Computed values

formula; space group; case; functional; density-of-states mass of the holes in HSE06 [mₑ]
monoclinic AgMgBeAlTe4; Pc; carriers: holes; HSE06 with spin-orbit coupling where it matters, at 300 K; 0.58
orthorhombic Be2Ga5P5Se2; Pmn21; -; HSE06 with spin-orbit coupling where it matters, at 300 K; 0.56
zinc-blende BeSe; F-43m; -; HSE06 with spin-orbit coupling where it matters, at 300 K; 0.90
tetragonal CdBeTe2; P41212; -; HSE06 with spin-orbit coupling where it matters, at 300 K; 0.53
rhombohedral TlGeF3; R3m; -; HSE06 with spin-orbit coupling where it matters, at 300 K; 3.57
Be3N2; P63/mmc; -; HSE06 with spin-orbit coupling where it matters, at 300 K; 1.63
orthorhombic Ag2SnCl4; Fmm2; -; HSE06 with spin-orbit coupling where it matters, at 300 K; 0.59
monoclinic Cu3Ga3Si5P8S4; C2; -; HSE06 with spin-orbit coupling where it matters, at 300 K; 1.15
rocksalt CaS; Fm-3m; carriers: holes; HSE06 with spin-orbit coupling where it matters, at 300 K; 1.19
triclinic Mg2Be6Te3Se5; P1; -; HSE06 with spin-orbit coupling where it matters, at 300 K; 0.57
hexagonal Be2SeS; P63mc; -; HSE06 with spin-orbit coupling where it matters, at 300 K; 0.55